Formula, Method, Remark, Threshold-voltage change (ΔVTH) [V], Increase in total thickness (Δd) [Å], Formation energy per cation from the crystalline oxide [eV]
amorphous SiO2/largely crystalline HfO2 with an oxide layer of 50% Ge and 50% Ho, DFT-r2SCAN, a learned potential made the glass, -0.225, 2.601, 0.129
a-SiO2/mostly crystalline HfO2 interface with a 75/25 Ca/Sc mixed-oxide layer, DFT-r2SCAN, a learned potential made the glass, -0.640, 2.068, -0.430
amorphous SiO2/largely crystalline HfO2 with an oxide layer of 75% B and 25% Zr, DFT-r2SCAN, a learned potential made the glass, -0.006, 2.335, 0.162
a-SiO2/mostly crystalline HfO2 interface with a 50/50 Mg/Nb mixed-oxide layer, DFT-r2SCAN, a learned potential made the glass, -0.062, 2.393, 0.043
amorphous SiO2/largely crystalline HfO2 with an oxide layer of 75% Sn and 25% Al, DFT-r2SCAN, a learned potential made the glass, 0.015, 2.639, 0.738
a-SiO2/mostly crystalline HfO2 interface with a 75/25 Ho/Ba mixed-oxide layer, DFT-r2SCAN, a learned potential made the glass, -0.553, 2.645, -0.484
a-SiO2/mostly crystalline HfO2 interface with a 50/50 Ce/Ge mixed-oxide layer, DFT-r2SCAN, a learned potential made the glass, -0.392, 2.866, 0.455
a-SiO2/mostly crystalline HfO2 interface with a 75/25 Ba/Sc mixed-oxide layer, DFT-r2SCAN, a learned potential made the glass, -1.130, 2.877, -1.113